| formula | symmetry | functional | result |
|---|---|---|---|
| Pb2HgO2IBr | Cm | r2SCAN+rVV10 | volume 24.4 Å³/atom |
| RhAu4Zn5 | #123 | r2SCAN | plasma frequency 7.04 eV; rms Fermi velocity 10.9 ×10⁵ m/s; resistivity times mean free path 11.1 ×10⁻¹⁶ Ω m²; lowest plasma frequency 6.22 eV; highest plasma frequency 7.42 eV; resistivity times mean free path along best axis 10.0 ×10⁻¹⁶ Ω m² |
| CeIrGe3 | #107 | r2SCAN | nearest neighbours (Ir–Ge) 2.39 Å; nearest neighbours (Ce–Ge) 3.22 Å |
| LaMg4Pt | #51 | r2SCAN | elastic constant (C11) 67.4 GPa; elastic constant (C12) 46.0 GPa; elastic constant (C13) 37.2 GPa; elastic constant (C22) 67.0 GPa; elastic constant (C23) 37.7 GPa; elastic constant (C33) 88.6 GPa |
| Sr5LaMg6 | #71 | r2SCAN | mean Bader basin volume (Sr) 25.4 Å³; mean Bader basin volume (La) 36.7 Å³; mean Bader basin volume (Mg) 44.6 Å³ |
| Na2Ag2ThS4 | C2/m | r2SCAN | nearest neighbours (Ag–S) 2.52 Å; nearest neighbours (Th–S) 2.81 Å; nearest neighbours (Na–S) 2.85 Å |
| BaPtZn2 | Cmcm | r2SCAN | formation energy -0.60 eV/atom |
| K(H2S)(SH) | #36 | r2SCAN with spin–orbit coupling | valence spin splitting 0.00 meV; conduction spin splitting 1 meV |
| ScVO2(SeO3)2 | #14 | r2SCAN | mean Bader basin volume (Sc) 8.4 Å³; mean Bader basin volume (V) 7.4 Å³; mean Bader basin volume (Se) 16.3 Å³; mean Bader basin volume (O) 15.5 Å³ |
| LiAgPb2F6 | R-3 | HSE06 | computed least direct gap 5.03 eV; computed band gap with spin-orbit coupling 4.69 eV; computed least direct gap with spin-orbit coupling 4.75 eV |
| LaMnCuP2 | #119 | r2SCAN | magnetic moment 0.00 μB/atom |
| K2Mg[B6O7(OH)6]2·4H2O | #2 | r2SCAN | elastic constant (C11) 47.0 GPa; elastic constant (C12) 15.3 GPa; elastic constant (C13) 17.1 GPa; elastic constant (C22) 56.1 GPa; elastic constant (C23) 17.3 GPa; elastic constant (C33) 48.6 GPa |